Simulation summary

When Pt7Ni2 (P-31m) (+1.6% biaxial strain in the (11-20) plane) is calculated with r2SCAN, the perpendicular strain ε⊥ along the (11-20) normal is -1.475 %. We ran r2SCAN on ordered Ba0.5Ca0.5AgAs (P-3m1, #164) (-2% biaxial strain in the (11-20) plane) and found that its perpendicular strain ε⊥ along the (11-20) normal is 1.169 %. We ran r2SCAN on BaV2PdO8 (P-3) (-2% biaxial strain in the (11-20) plane) and found that its perpendicular strain ε⊥ along the (11-20) normal is 1.257 %. When BeSTe2Zn2 (P63mc, #186) (+1.5% biaxial strain in the (11-20) plane) is calculated with HSE06, the perpendicular strain ε⊥ along the (11-20) normal is -0.935 %. We ran r2SCAN on Sn2GeSi (P3m1) (+1.5% biaxial strain in the (11-20) plane) and found that its perpendicular strain ε⊥ along the (11-20) normal is -1.065 %. We ran r2SCAN on As3B7P2Sb2 (R3m, #160) (+3.6% biaxial strain in the (11-20) plane) and found that its perpendicular strain ε⊥ along the (11-20) normal is -0.818 %. When hexagonal GaP (-2.25% biaxial strain in the (11-20) plane) is calculated with r2SCAN, the perpendicular strain ε⊥ along the (11-20) normal is 1.344 %. We ran r2SCAN on hcp Fe (P63/mmc) (-0.75% biaxial strain in the (11-20) plane) and found that its perpendicular strain ε⊥ along the (11-20) normal is 0.485 %. We ran r2SCAN on CCrTa (P3m1, #156) (+0.75% biaxial strain in the (11-20) plane) and found that its perpendicular strain ε⊥ along the (11-20) normal is -0.398 %. We ran HSE06 on HgMgSe3Zn (P3m1, #156) (-3% biaxial strain in the (11-20) plane) and found that its perpendicular strain ε⊥ along the (11-20) normal is 2.885 %. We ran r2SCAN on CGe2PbSi2 (P3m1, #156) (+1% biaxial strain in the (11-20) plane) and found that its perpendicular strain ε⊥ along the (11-20) normal is -0.432 %. When Al4Ga2N5P (P3m1, #156) (+2.25% biaxial strain in the (11-20) plane) is calculated with r2SCAN, the perpendicular strain ε⊥ along the (11-20) normal is -1.298 %. When Bi2GeSeTe3 (R3m, #160) (+3.6% biaxial strain in the (11-20) plane) is calculated with r2SCAN+rVV10, the perpendicular strain ε⊥ along the (11-20) normal is -1.768 %. We ran r2SCAN on Br6LaRbSn (P312, #149) (-1% biaxial strain in the (11-20) plane) and found that its perpendicular strain ε⊥ along the (11-20) normal is 1.143 %. When AuInNiSn (P3m1, #156) (-0.75% biaxial strain in the (11-20) plane) is calculated with r2SCAN, the perpendicular strain ε⊥ along the (11-20) normal is 1.056 %. We ran r2SCAN on AuCoCu (P3m1, #156) (+3% biaxial strain in the (11-20) plane) and found that its perpendicular strain ε⊥ along the (11-20) normal is -2.371 %. When hexagonal-diamond Ge (P63/mmc, #194) (+1.2% biaxial strain in the (11-20) plane) is calculated with r2SCAN, the perpendicular strain ε⊥ along the (11-20) normal is -0.410 %. We ran r2SCAN on CuNiSb2 (P-3m1, #164) (+2% biaxial strain in the (11-20) plane) and found that its perpendicular strain ε⊥ along the (11-20) normal is -1.764 %. When AgF2K (P63/mmc, #194) (+3% biaxial strain in the (11-20) plane) is calculated with r2SCAN, the perpendicular strain ε⊥ along the (11-20) normal is -3.925 %. When BaF6Ir (R-3m, #166) (-0.75% biaxial strain in the (11-20) plane) is calculated with r2SCAN (remark: doubtful: the cells may be in different spin or electronic states, so their differences needn't come from the stated change), the perpendicular strain ε⊥ along the (11-20) normal is 1.152 %. We ran HSE06 on wurtzite AsGa (P63mc, #186) (+1.5% biaxial strain in the (11-20) plane) and found that its perpendicular strain ε⊥ along the (11-20) normal is -0.722 %. When Mg5O6Zn (P-6m2, #187) (+1% biaxial strain in the (11-20) plane) is calculated with r2SCAN, the perpendicular strain ε⊥ along the (11-20) normal is -1.097 %. We ran r2SCAN on wurtzite AlN (P63mc) (-1.6% biaxial strain in the (11-20) plane) and found that its perpendicular strain ε⊥ along the (11-20) normal is 1.056 %. We ran r2SCAN on AlCNSi (P3m1, #156) (+1.5% biaxial strain in the (11-20) plane) and found that its perpendicular strain ε⊥ along the (11-20) normal is -0.571 %.